Calculated properties

Q: What does r²SCAN+rVV10 give for Tl₄OIF (space group P2₁/m, no. 11)?
A: The energy above hull (E_hull) is 70 meV per atom, the cohesive energy is 3.06 eV atom⁻¹, the mass density is 8.00 g cm⁻³ and the formation energy with SOC is -0.894 eV atom⁻¹.

Q: What does r2SCAN meta-GGA give for TaNi₁₂Ge₃ (space group P4/mmm, no. 123)?
A: The zz component of the Ta electric-field-gradient tensor in its principal axis system is 5.30 ×10²¹ V/m², the electric field gradient asymmetry η at the tantalum nucleus is 0.00, the magnitude of CQ(Ta) is 406 MHz and the position of the highest-frequency peak in the tantalum NQR spectrum is 87.0 MHz.